Q: What does binary-encounter-Bethe (BEB) theory on G0W0 levels//ωB97X-D3(BJ) give for gaseous GeH2(NCMe) (name: (acetonitrile)dihydridogermanium) (remark: not checked against measurements)?
A: The position of the maximum in the electron ionisation cross-section is 62 eV.

Q: What does binary-encounter-Bethe (BEB) theory on G0W0 levels//ωB97X-D3(BJ) give for gaseous Mg(allyl) (name: (allyl)magnesium) (remark: not checked against measurements)?
A: The position of the maximum in the electron ionisation cross-section is 59 eV.

Task: estimate the binary-encounter-Bethe (BEB) theory on G0W0 levels//ωB97X-D3(BJ) result for gaseous Ga(C5Me5)Me2 (name: dimethyl(pentamethylcyclopentadienyl)gallium) (remark: not checked against measurements).
Answer: position of the maximum in the electron ionisation cross-section 70 eV

Q: What does binary-encounter-Bethe (BEB) theory on G0W0 levels//ωB97X-D3(BJ) give for gaseous MgClBr (name: bromochloromagnesium) (remark: not checked against measurements)?
A: The position of the maximum in the electron ionisation cross-section is 60 eV.

Q: What does binary-encounter-Bethe (BEB) theory on G0W0 levels//ωB97X-D3(BJ) give for gaseous As(NMe2)3 (name: tris(dimethylamino)arsine) (remark: not checked against measurements)?
A: The position of the maximum in the electron ionisation cross-section is 72 eV.

Q: What does binary-encounter-Bethe (BEB) theory on G0W0 levels//ωB97X-D3(BJ) give for gaseous AlCl2(OiPr) (name: dichloro(isopropoxo)aluminium) (remark: not checked against measurements)?
A: The position of the maximum in the electron ionisation cross-section is 73 eV.

Q: What does binary-encounter-Bethe (BEB) theory on G0W0 levels//ωB97X-D3(BJ) give for gaseous Sn(CH2Ph)Cl3 (name: (benzyl)trichlorotin) (remark: not checked against measurements)?
A: The position of the maximum in the electron ionisation cross-section is 69 eV.

Q: What does binary-encounter-Bethe (BEB) theory on G0W0 levels//ωB97X-D3(BJ) give for gaseous SnH2(OMe) (name: dihydrido(methoxo)tin) (remark: not checked against measurements)?
A: The position of the maximum in the electron ionisation cross-section is 68 eV.

Q: What does binary-encounter-Bethe (BEB) theory on Hartree-Fock orbitals with an ωB97M-V threshold give for gaseous As(NH2)(OtBu)2 (name: aminobis(tert-butoxy)arsine) (remark: not checked against measurements)?
A: The position of the maximum in the electron ionisation cross-section is 79 eV.

Task: estimate the binary-encounter-Bethe (BEB) theory on Hartree-Fock orbitals with an ωB97M-V threshold result for gaseous SeCl(OSiMe3) (name: chloro(trimethylsiloxo)selenium) (remark: not checked against measurements).
Answer: position of the maximum in the electron ionisation cross-section 72 eV

Task: estimate the binary-encounter-Bethe (BEB) theory on G0W0 levels//ωB97X-D3(BJ) result for gaseous GeMeBr3 (name: tribromo(methyl)germane) (remark: not checked against measurements).
Answer: position of the maximum in the electron ionisation cross-section 62 eV

Q: What does binary-encounter-Bethe (BEB) theory on G0W0 levels//ωB97X-D3(BJ) give for gaseous AlI3 (name: aluminium triiodide) (remark: not checked against measurements)?
A: The position of the maximum in the electron ionisation cross-section is 52 eV.